Simulation summary

With PET-OMat-S (machine-learned potential), we obtain for HfZrTi₄N₆ in C2 a volume of 10.5 Å3/atom.